DFT results

formula & symmetry & case & functional & remark & atomic volume [A^3/atom] \\
\hline
PtGe$_6$S$_2$Se$_5$ & C2/m, monoclinic & at 2 GPa & DFT-r2SCAN & doubtful: it relaxed to a cell whose proportions differ from the given one's by over 8% & 22 \\
AlSH & P$\bar{6}$m2, hexagonal & - & DFT-PBEsol & - & 11 \\